Calculated properties

[r²SCAN ΔSCF] m-HfO2, Zr_{Hf}–Nb_{Hf} center, charge +1, atom: Nb with 7 O at 1.92 to 2.25 Å, part of the defect (remark: such values missed their lab check, which had only other elements): Nb 3d core-level shift with respect to Nb_Hf in the +1 charge state = -0.01 eV, initial-state contribution to the Nb 3d core-level shift relative to substitutional Nb on the Hf site in charge state +1 = -0.01 eV, Nb 3d XPS shift due to final-state effects (referenced to niobium substituting for hafnium in the +1 charge state) = 0.00 eV